{"compound": "2H-silicon carbide", "system": "initial structure: wurtzite", "method": "PW91", "energy per atom referenced to the R3m structure [meV per atom]": 4.80}